DFT results

Crystal & Symmetry & Case & Method & Calculated lowest direct bandgap [eV] \\
\hline
tetragonal Pb$_2$WTeO$_8$ & I$\bar{4}$ & - & HSE06@PBE & 3.854 \\
ScInAl2N4 & I-4 & +1% biaxial strain in the (001) plane & LAK & 3.443 \\
Mg2ZnO3 & C2/m & - & HSE06@PBE & 5.010 \\
tetragonal In$_3$P$_2$As & I$\bar{4}$m2 & +1.6% isotropic strain within the (100) plane & HSE06 & 0.799 \\